Computed values

At the DD-PBE0 on HSE06 geometries level, a Cu-for-Zn substitution paired with an O vacancy defect in B4 ZnO (charge +2, spin 1/2, about Cs symmetry, nucleus: Zn with 4 O at 1.95 to 2.01 Å, 3.15 Å from the atom with the most spin, mean of 2 alike) shows a quadrupole coupling eQVzz/h of ⁶⁷Zn of 8.54 MHz and a net spin on the atom (in its Voronoi cell) of 0.004 electrons.

According to hybrid DFT (HSE06), an Al-for-Ga substitution paired with a F interstitial in InGaZnO4 (P2/m, monoclinic) (Ga and Zn ordered in rows, charge +2, spin 3/2, about C1 symmetry, nucleus: Zn with 4 O at 1.94 to 2.00 Å, 4.23 Å from the atom with the most spin) has a quadrupole coupling eQVzz/h of ⁶⁷Zn of -6.93 MHz, a field-gradient asymmetry η of 0.33, a net spin on the atom (in its Voronoi cell) of 0.001 electrons, a net s spin on the atom (in its PAW sphere) of -0.006 electrons, a net p spin on the atom (in its PAW sphere) of -0.006 electrons and a net d spin on the atom (in its PAW sphere) of 0.013 electrons.